DFT results

DFT (r2SCAN) predicts that monoclinic Ti$_{8}$C$_{2}$N$_{3}$ (C2/m) has a density ρ of 4.84 g cm⁻³, a formation energy ΔE$_{cp}$ relative to the most competing phases of 30 meV/atom, a cohesive energy per atom of 6.48 eV per atom and a DOS at E$_{F}$ of 0.51 per eV per atom.
r²SCAN+U predicts that monoclinic SrCuZnF$_{7}$ (P2$_{1}$/c) has a density ρ of 4.83 g cm⁻³ and a formation energy ΔE$_{cp}$ relative to the most competing phases of -21 meV/atom.
r²SCAN+rVV10 gives tetragonal Y$_{5}$HgTe$_{4}$ (I4/m) a density ρ of 6.61 g cm⁻³, a formation energy ΔE$_{cp}$ relative to the most competing phases of -15 meV/atom, a cohesive energy per atom of 4.64 eV per atom and a DOS at E$_{F}$ of 0.31 per eV per atom.
In experiments on Pd3Pb2Te2 (Pmmn), the density is 10.18 g/cm³ (pašavaite, calculated from X-ray cell). r²SCAN+rVV10 gives pašavaite (Pd$_{3}$Pb$_{2}$Te$_{2}$) a density ρ of 9.93 g cm⁻³, a formation energy ΔE$_{cp}$ relative to the most competing phases of 7 meV/atom, a cohesive energy per atom of 3.91 eV per atom and a DOS at E$_{F}$ of 0.23 per eV per atom.
DFT (r2SCAN) predicts that orthorhombic Tm$_{4}$HgS$_{2}$ (Cmcm) has a density ρ of 9.63 g cm⁻³, a formation energy ΔE$_{cp}$ relative to the most competing phases of -1 meV/atom and a DOS at E$_{F}$ of 0.55 per eV per atom.
r²SCAN+rVV10 gives Bi2OF4 (C2/c) a density ρ of 8.85 g cm⁻³, a formation energy ΔE$_{cp}$ relative to the most competing phases of -4 meV/atom and a cohesive energy per atom of 4.04 eV per atom.
DFT (r2SCAN) predicts that CaAl5 (P6/mmm) has a density ρ of 2.46 g cm⁻³, a formation energy ΔE$_{cp}$ relative to the most competing phases of 41 meV/atom, a cohesive energy per atom of 3.48 eV per atom and a DOS at E$_{F}$ of 0.36 per eV per atom.
DFT (r2SCAN) predicts that orthorhombic BaTe$_{2}$O$_{6}$ (Cmcm) has a density ρ of 6.12 g cm⁻³, a formation energy ΔE$_{cp}$ relative to the most competing phases of -21 meV/atom and a cohesive energy per atom of 4.30 eV per atom.
DFT (r2SCAN) gives tetragonal Al$_{2}$SnTe (I$\bar{4}$2d) a density ρ of 4.11 g cm⁻³, a formation energy ΔE$_{cp}$ relative to the most competing phases of 78 meV/atom and a cohesive energy per atom of 3.34 eV per atom.
When GeS (Pnma) is measured, the density is 4.24 g/cm³ (single crystal, 298 K) and the cohesive energy is 715 kJ/mol (heats of formation). r²SCAN+rVV10 predicts that orthorhombic germanium monosulfide has a density ρ of 4.12 g cm⁻³, a formation energy ΔE$_{cp}$ relative to the most competing phases of 20 meV/atom and a cohesive energy per atom of 3.85 eV per atom.
DFT (r2SCAN) predicts that AgHg2GaS4 (I-42m) has a density ρ of 6.19 g cm⁻³, a formation energy ΔE$_{cp}$ relative to the most competing phases of 18 meV/atom and a cohesive energy per atom of 2.73 eV per atom.
r²SCAN+U+rVV10 predicts that monoclinic Li$_{4}$Co$_{3}$Sn$_{3}$Sb$_{2}$O$_{16}$ (Cm) has a density ρ of 5.69 g cm⁻³ and a formation energy ΔE$_{cp}$ relative to the most competing phases of 36 meV/atom.
r²SCAN+rVV10 predicts that monoclinic Sn$_{5}$Te$_{6}$ (C2/m) has a density ρ of 6.38 g cm⁻³, a formation energy ΔE$_{cp}$ relative to the most competing phases of 16 meV/atom, a cohesive energy per atom of 3.19 eV per atom and a DOS at E$_{F}$ of 0.45 per eV per atom.
DFT (r2SCAN) predicts that orthorhombic HfPtSi (Pnma) has a density ρ of 13.92 g cm⁻³, a formation energy ΔE$_{cp}$ relative to the most competing phases of -98 meV/atom, a cohesive energy per atom of 6.76 eV per atom and a DOS at E$_{F}$ of 0.07 per eV per atom.
DFT (r2SCAN) gives LiZnAsO4 (Imma) a density ρ of 4.87 g cm⁻³, a formation energy ΔE$_{cp}$ relative to the most competing phases of 127 meV/atom and a cohesive energy per atom of 4.11 eV per atom.
DFT (r2SCAN) gives orthorhombic CsIn$_{3}$Pb (Cmcm) a density ρ of 6.65 g cm⁻³, a formation energy ΔE$_{cp}$ relative to the most competing phases of 16 meV/atom, a cohesive energy per atom of 2.37 eV per atom and a DOS at E$_{F}$ of 0.34 per eV per atom.
DFT (r2SCAN) predicts that tetragonal Lu$_{5}$Ni$_{2}$Sb (I4/mcm) has a density ρ of 10.34 g cm⁻³, a formation energy ΔE$_{cp}$ relative to the most competing phases of 1 meV/atom, a cohesive energy per atom of 4.75 eV per atom and a DOS at E$_{F}$ of 0.75 per eV per atom.
As measured, LiIO3 (P63) has a density of 4.49 g/cm³ (hexagonal, 298 K, X-ray density). r²SCAN+U predicts that α-lithium iodate has a density ρ of 4.52 g cm⁻³ and a formation energy ΔE$_{cp}$ relative to the most competing phases of -66 meV/atom.
DFT (r2SCAN) predicts that cubic ZrCo$_{4}$Al (F$\bar{4}$3m) (spin-unpolarized) has a density ρ of 7.90 g cm⁻³, a cohesive energy per atom of 4.84 eV per atom and a DOS at E$_{F}$ of 1.075 per eV per atom.
DFT (r2SCAN) gives V5S4 (I4/m) a density ρ of 4.77 g cm⁻³, a formation energy ΔE$_{cp}$ relative to the most competing phases of 96 meV/atom, a cohesive energy per atom of 4.99 eV per atom and a DOS at E$_{F}$ of 0.29 per eV per atom.
DFT (r2SCAN) gives rhombohedral Mg$_{4}$CdSe$_{5}$ (R3m) a density ρ of 3.75 g cm⁻³, a formation energy ΔE$_{cp}$ relative to the most competing phases of 7 meV/atom and a cohesive energy per atom of 3.38 eV per atom.
r²SCAN+rVV10 predicts that tetragonal Hf$_{4}$TaN$_{4}$ (I4/m) has a density ρ of 14.14 g cm⁻³, a formation energy ΔE$_{cp}$ relative to the most competing phases of 75 meV/atom, a cohesive energy per atom of 7.74 eV per atom and a DOS at E$_{F}$ of 0.27 per eV per atom.
DFT (r2SCAN) predicts that orthorhombic HfZrIr$_{2}$ (Cmcm) has a density ρ of 15.05 g cm⁻³, a formation energy ΔE$_{cp}$ relative to the most competing phases of -12 meV/atom, a cohesive energy per atom of 7.61 eV per atom and a DOS at E$_{F}$ of 0.32 per eV per atom.
DFT (r2SCAN) predicts that tetragonal Tl$_{2}$MgSnS$_{4}$ (I$\bar{4}$2m) has a density ρ of 5.50 g cm⁻³, a formation energy ΔE$_{cp}$ relative to the most competing phases of 26 meV/atom and a cohesive energy per atom of 3.40 eV per atom.
When SbF3 (Ama2) is measured, the density is 4.379 g/cm³ (orthorhombic, 294 K). r²SCAN+D4 predicts that orthorhombic antimony trifluoride (SbF$_{3}$) (Ama2) has a density ρ of 4.66 g cm⁻³ and a formation energy ΔE$_{cp}$ relative to the most competing phases of -80 meV/atom.
r²SCAN+rVV10 gives Ba2YInSe5 (Cmc21) a density ρ of 5.42 g cm⁻³, a formation energy ΔE$_{cp}$ relative to the most competing phases of -9 meV/atom and a cohesive energy per atom of 4.71 eV per atom.
DFT (r2SCAN) gives Li2CdGeS4 (Pmn21) a density ρ of 3.19 g cm⁻³, a formation energy ΔE$_{cp}$ relative to the most competing phases of -10 meV/atom and a cohesive energy per atom of 3.48 eV per atom.
r²SCAN+rVV10 predicts that tetragonal La$_{4}$Zn$_{2}$O (I4/mmm) has a density ρ of 6.26 g cm⁻³, a formation energy ΔE$_{cp}$ relative to the most competing phases of 42 meV/atom, a cohesive energy per atom of 4.34 eV per atom and a DOS at E$_{F}$ of 0.41 per eV per atom.
DFT (r2SCAN) predicts that SrGaP (Pnma) has a density ρ of 4.29 g cm⁻³, a formation energy ΔE$_{cp}$ relative to the most competing phases of 13 meV/atom, a cohesive energy per atom of 3.62 eV per atom and a DOS at E$_{F}$ of 0.03 per eV per atom.
In the lab, CsNO2 (cubic, Pm-3m) shows a density of 3.5 g/cm³. rev-vdW-DF2 gives trigonal cesium nitrite (CsNO$_{2}$) (P3$_{1}$21) a density ρ of 3.75 g cm⁻³ and a formation energy ΔE$_{cp}$ relative to the most competing phases of -15 meV/atom.
DFT (r2SCAN) gives orthorhombic Na$_{5}$VO$_{5}$ (Pbcm) a density ρ of 2.72 g cm⁻³, a formation energy ΔE$_{cp}$ relative to the most competing phases of -7 meV/atom and a cohesive energy per atom of 4.29 eV per atom.
In the lab, MgS (Fm-3m) shows a density of 2.68 g/cm³ (pycnometry) and a cohesive energy of 185 kcal/mol (298 K). r²SCAN+rVV10 gives wurtzite MgS (P63mc) a density ρ of 2.08 g cm⁻³, a formation energy ΔE$_{cp}$ relative to the most competing phases of 49 meV/atom and a cohesive energy per atom of 4.10 eV per atom.